Simulation summary

YAgSTe (Pmm2, No. 25), with the lattice vectors of ScAgSTe by DFT-HSE06 → theoretical direct gap E_g,dir 1.067 eV
lanthanum ruthenium aluminum oxide (La3RuAl2O9) (P4/mmm, No. 123) by MACE-MPA-0 (machine-learned potential) → C44 65.30 GPa, VRH Poisson's ratio 0.319, polycrystalline longitudinal elastic wave velocity v_l 6.805 km s⁻¹, transverse elastic wave velocity in the polycrystal 3.507 km s⁻¹, Debye temperature derived from elastic moduli 516.4 K
SrCaTiSnO6 (Pmmm, No. 47), external pressure of 2.5 GPa by DFT-PBEsol → a-axis lattice constant 3.947 angstrom, b lattice parameter 5.555 angstrom, c-axis length 5.570 angstrom, mass per unit volume 5.306 g/cc, average nearest-neighbour interatomic distance 2.108 angstrom, shortest Sr–X distance (X in the first shell) 2.778 angstrom
iron cobalt indium silicide (Fe2Co4InSi) (R-3m, No. 166) by PET-OMat-S (machine-learned potential) → C44 65.32 GPa
Ba2FeNbO6 (P4/mmm) by DFT-r2SCAN (remark: not the ground state) → formation energy per atom -2.86 eV/atom
Y2ScInN4 (R3m) by MACE-MPA-0+D3(BJ) (machine-learned potential) → softest optical mode frequency at q = 0 (negative if unstable) 81.06 1/cm
AlB3P4 (P-43m, No. 215) by DFT-PBE → V/N 14.0 Å3/atom
Fe3SO6 (R3), at 5 GPa by DFT-PBEsol → V/N 10.8 Å3/atom
HfSeTe, 2D sheet by DFT-PBEsol → work function φ 4.83 eV
InGaSSe (R3m), -0.8% biaxial strain in the (0001) plane by PBE+D3(BJ) → V/N 25.0 Å3/atom
zinc-blende CuCl (F-43m, No. 216), sphalerite-type input structure by GFN1-xTB (tight binding) → energy difference ΔE with respect to the wurtzite phase -5.03 meV per atom
lithium cobalt manganese nitride (Li6CoMnN4) (I222, No. 23) by PET-OMat-S (machine-learned potential) (remark: without LO-TO splitting) → highest optical phonon frequency at Γ 640 1/cm
GeSb2Se2Te2, 2D sheet, both in-plane lattice constants changed by +0.75% by DFT-PBEsol → electron effective mass m* 0.12 m0
Ge2SbBiS5 (P3m1) by DFT (LDA) (remark: doubtful: it includes the strain energy of another functional's geometry) → formation energy per atom -0.36 eV/atom
NbTi3O8 (C2/m), -3% biaxial strain in the (001) plane by DFT-PBEsol → strain energy E_s 17.81 meV per atom, mean in-plane normal stress in the tension-positive convention -8.709 GPa
In6N2As3Sb (P3m1, No. 156) by PET-MAD-S 1.6 (machine-learned potential) → bulk elastic modulus 65 GPa
BiSbSeTe2 (R3m) by HSE06@PBE (remark: doubtful: the gap is so narrow that the bands may be crossed or inverted) → theoretical energy band gap 0.02 eV
TiAl3 (Imm2) by DFT-r2SCAN → electronic DOS in a window of about ±0.2 eV centered on the Fermi energy 0.403 states/eV per atom, Fermi velocity averaged over the Fermi surface 5.569 10⁵ m/s
NaAuF4 (I4/mcm), +2% biaxial strain in the (110) plane by PBE+D3(BJ) → theoretical direct gap E_g,dir 2.073 eV
Co4FeSbO8 (C2/m) by PBE+U → V/N 11.5 Å3/atom
CoAgCu4 (Pm) by DFT (LDA) (remark: doubtful: it includes the strain energy of another functional's geometry) → formation energy per atom 0.17 eV/atom
Al6PAs2Sb3 (P3m1, No. 156) by PET-OMat-S (machine-learned potential) → isotropic shear modulus μ (Hill approximation) 32.26 GPa, isotropic Young's modulus in the Voigt–Reuss–Hill (VRH) scheme 81.47 GPa, C11 102.8 GPa, C12 34.65 GPa, C13 30.52 GPa, C33 118.3 GPa
sodium aluminum telluride (NaAlTe2) (I4/mcm, No. 140) by HSE06@PBE → theoretical energy band gap 1.90 eV
Cd4SSe2Te (P3m1, No. 156), (0001) in-plane biaxial strain of +2% by Stillinger-Weber (force field) → V/N 29.2 Å3/atom